Formula, Space group, System, Method, Remark, Result
aqueous-phase oxidation of Ge(SiH3)2F-SiH3 (a model cluster for SiGe) with H2O2 at the Ge-Si bond, -, "3 extra explicit H2O, [etchant] = 1 M, multistep oxidation pathway", r2SCAN-D4/SMD//B3LYP-D4, this method missed its lab check; ωB97M-V's barriers for Ge and SiGe are far above those from measured etch rates, "effective activation Gibbs energy at 25 °C (maximum rise above the lowest preceding minimum, reactants included) 74.0 kJ/mol; log₁₀(k_TST/s⁻¹) per bond (25 °C, [etchant] = 1 M) -0.2"
molybdenum, Im-3m, "freestanding 1.1-nm-thick (100)-oriented thin film, slab of 7 atomic layers, ordered F adlayer (10.1 atoms/nm²) on the top surface, 300 K, transport along [001]", RPBE on rescaled r2SCAN geometries, not checked against measurements, ballistic conductance per unit width 13.2 G₀/nm; Sharvin conductance per unit area 0.921 ×10¹⁵ S/m²; area-normalized ballistic conductance relative to bulk 0.739; ratio of electrical conductivity to that of the bulk for a common constant relaxation time 0.439
diamond cubic silicon, Fd-3m, "Co-Al pair (Co_i–Al_Si), charge 0, spin 1, about C3v symmetry, nucleus: Si with 4 Si at 2.34 to 2.39 Å and 1 Co at 2.47 Å, 2.47 Å from the atom with the most spin, mean of 3 alike", DD-PBE0 on HSE06 geometries, the isotropic part lacks core polarization, isotropic hyperfine interaction with the ²⁹Si nucleus -3.90 MHz; anisotropic ²⁹Si hyperfine constant b (A∥ = a + 2b) 1.02 MHz
the gas-phase dissociative electron attachment e⁻ + C2F3 → CF2C + F⁻, -, parent molecule: trifluorovinyl radical, r2SCAN-D4//ωB97X-D3(BJ), not checked against measurements, thermochemical threshold at 0 K 1.63 eV
the reaction CH3N(CH3)CH2CH2NCH3* → CH3N(CH3)CH2CH2NCH2* + H* on Si-terminated CoSi2(111), -, -, rev-vdW-DF2, not checked against measurements, "reaction energy E_rxn, non-interacting separate adsorbates 0.39 eV"
amorphous GaZnO_x (Ga/Zn = 1/1), -, "Zn atom (neighbours O at 1.89, 1.90, 1.95 and 2.34 Å; nearest metal Zn at 3.05 Å; 4.89 Å from the defect) at an O vacancy (charge +1; the missing O was bonded to 2 Ga and 2 Zn; nearest metals Zn at 1.9 Å, Ga at 2.0 Å, Ga at 2.5 Å, Zn at 2.6 Å and Zn at 3.1 Å)", HSE06 on r2SCAN geometries, a learned potential made the glass; this form is never the stable one in HSE06, integrated s spin density within the atom's PAW sphere 0.003 electrons; atomic p spin population (PAW sphere) 0.002 electrons; d component of the site-projected spin magnetisation (PAW sphere) 0.001 electrons
"orthorhombic antipolar ZrO2 (space group No. 61, Pbca) containing strontium on 3.12% of its cation sites and charge-balancing oxygen vacancies on 1.56% of its O sites", -, "film constrained in plane to the (111) net of the polar phase, biaxially strained by +3%, own lowest-energy orientation, alloy modeled by one Zr31SrO63 SQS", r2SCAN+rVV10, -, effective coordination of Sr atoms 6.7; average bond length of Sr 2.503 angstrom; effective coordination of Zr atoms 6.6; average bond length of Zr 2.160 angstrom; effective coordination of O atoms 3.3; average bond length of O 2.161 angstrom
C2H2N3⁻ dissolved in water, -, "singlet; ligand, in any protonation state: 1,2,4-triazole", ωB97M-V/SMD//B3LYP-D4 with no outer waters, -, most negative donor-atom IAO charge -0.59 e
extra K atom in organosilicate low-k glass (SiCOH) with one methyl group bonded to each Si, -, "q = +1, cell-to-cell mean", DD-PBE0 on r2SCAN geometries, not checked against measurements; the glass is a bond-switching model, Em for migration 10 Å away from the lowest-energy site 0.55 eV
η2-CuAl, -, "structure optimized with r2SCAN, axes chosen so that a > c > b", LAK, -, mean Fermi velocity vF 11.6 ×10⁵ m/s
amorphous InGaZnO4 of low density (4.75 g/cm³), -, "O atom (bonded to 2 Ga and 1 Zn; to 1 In, 2 Ga and 1 Zn without the defect; 2.33 Å from the defect) at interstitial H (charge -1; as a hydroxyl; nearest metals Zn at 2.6 Å, Zn at 2.6 Å, In at 2.7 Å, Ga at 2.8 Å and Ga at 3.1 Å)", LAK on r2SCAN geometries, "such values missed their lab check; a learned potential made the glass; metals trap two of the electrons, and in HSE06 such forms are almost never as stable as charge +1; the sign means little, as η is near 1", C_Q (e²qQ/h) of ¹⁷O -4.00 MHz
rock-salt magnesia, -, "B interstitial, charge +3, defect conc. 1E20 cm-3, w/o free-carrier scattering", r2SCAN + T-matrix and Boltzmann transport, this method missed its lab check on dopants that give free carriers; the defect's scattering is probably a little low, mode-averaged phonon-defect scattering rate at ν = 2 THz 7.1 ns⁻¹; mode-averaged phonon-defect scattering rate at ν = 3 THz 37 ns⁻¹; mode-averaged phonon-defect scattering rate at ν = 4 THz 110 ns⁻¹; mode-averaged phonon-defect scattering rate at ν = 6 THz 240 ns⁻¹; mode-averaged phonon-defect scattering rate at ν = 8 THz 230 ns⁻¹; mode-averaged phonon-defect scattering rate at ν = 12 THz 290 ns⁻¹
gas-phase reaction ZrCp2(NMe2)2 → ZrCp2H(NMe2) + MeN=CH2, -, -, transition-state theory on PBE0-D3(BJ), not checked against measurements, base-10 logarithm of the high-pressure limiting rate constant (in s⁻¹) at 200 °C -9.1; base-10 logarithm of the high-pressure limiting rate constant (in s⁻¹) at 300 °C -5.2; base-10 logarithm of the high-pressure limiting rate constant (in s⁻¹) at 400 °C -2.5
amorphous In-Ga-Zn oxide (In:Ga:Zn = 1:3:6), -, "Zn atom (bonded to 5 O; 3.36 Å from the defect) at an O vacancy holding one H (charge +1; as H on metal; the missing O was bonded to 1 In, 2 Ga and 1 Zn; nearest metals Ga at 1.8 Å, Zn at 1.9 Å, In at 2.6 Å, Ga at 2.9 Å and Ga at 3.3 Å)", HSE06 on r2SCAN geometries, such values missed their lab check; a learned potential made the glass; includes a lasting rearrangement of the glass, ⁶⁷Zn NQCC (C_Q) 14.0 MHz
unsupported (101) nanosheet comprising 8 cationic layers of orthorhombic Pca21-HfO2, -, "polar along c, peroxide formed by adding 3 O to each face of the 36 Å² cell", one-shot HSE06 on r2SCAN+rVV10 orbitals and geometries, this method missed its lab check; it may have no barrier to the lower form; only metastable; the k-mesh can miss a band edge, IE from the bulk valence band edge (P⁺ face) 7.30 eV; ionization energy from the bulk VBM at the negative polar surface 10.18 eV
β-ZrF4(100), -, "reaction Zr(C2H5)2* + F* + Zn(C2H5)2(g) → Zr(C2H5)3* + ZnF(C2H5)(g) at a top Zr atom (originally bonded to 6 F), 1.54 nm² cell", r2SCAN+rVV10, not checked against measurements, ΔE_rxn for the ligand-uptake step 2.38 eV
the gas-phase dissociative electron attachment e⁻ + CH2=CF → CH2C⁻ + F, -, parent molecule: 1-fluorovinyl radical, r2SCAN-D4//ωB97X-D3(BJ), not checked against measurements, thermochemical threshold at 0 K 3.53 eV
hydrolytic Si–O cleavage facilitated by aqueous ethylenediamine in a Si(OSiH3)F2-OSiH3 cluster representing SiO2, -, "3 additional explicit H₂O, etchant at 1 mol L⁻¹, alternative pathway (associative) rather than the lowest found", ωB97M-V/C-PCM//B3LYP-D4, this method missed its lab check, "effective activation Gibbs energy at 25 °C (maximum rise above the lowest preceding minimum, reactants included) 52.6 kJ/mol"
reaction NH3* → NH2* + H* on Ru(0001) precovered with 0.6 cymene per nm², -, "1.59 nm² cell, cymene: p-cymene", optB88-vdW//rev-vdW-DF2, the same calculation in rev-vdW-DF2 missed its lab check on clean surfaces' barriers; the clean surface's cell may differ in width, "transition-state destabilisation relative to the clean surface, both energies referenced to the gas (positive = less stable) 0.18 eV"
second intermediate in the aqueous cleavage of the Si-O bond of Si(OSiH3)(OH)2-OSiH3 (a cluster model of SiO2) by HF2⁻ with NH4⁺, -, "3 further explicit waters, etchant at 1 mol/L, its parts already together, associative path; at this point: adduct", B3LYP-D4/C-PCM, -, length of the Si–O bond to the leaving group 1.999 angstrom; d(Si–F) of the new bond 1.679 angstrom; angle θ between the newly formed bond and the bond to the leaving group (LG) 177 degrees
Ru2Si, Pnma, Ru-on-Si antisite, PBEsol + dilute-defect thermodynamics, not checked against measurements, "low-T effective defect formation energy, E_f^eff, for the on-stoichiometry crystal 1.02 eV"
oxygen vacancy (V_O) close to the interface between amorphous Al2O3 and amorphous InGaZn4O7, -, distance from interface 2 into the amorphous Al2O3: 0.4 Å, HISS, one site in one model; shallow levels aren't counted; a nearby site is lower; a lower state of another sort isn't counted; includes a wider rearrangement of the stack; a lower structure may be missing, lowest-formation-energy charge state across the whole amorphous InGaZn4O7 band gap 2 e
substitutional V on the Ru site in amorphous Ru50Ta50, -, site average, PBEsol on r2SCAN geometries, not checked against measurements; a learned potential made the glass; only 1 site gave a value; sites were chosen for an easy hop of the host's atom, "vacancy binding energy, Eb, with a neighbouring Ru vacancy (positive if attractive) -0.25 eV; jump barrier into an adjacent ruthenium vacancy 0.85 eV"
Si2N2O (amorphous), -, "reaction Si-O + HCl → Si-Cl + H-O of one molecule with one Si-O bond, at the bond with the lowest-energy activated complex found", rev-vdW-DF2 on r2SCAN+rVV10 geometries, "barely checked against measurements; a learned potential made the glass; probably about 0.2 eV too low, to judge by coupled cluster on molecules; the molecule may have easier ways to react; the attacked bond doesn't fully break", energy barrier relative to the most stable pre-reaction complex at the bond 0.38 eV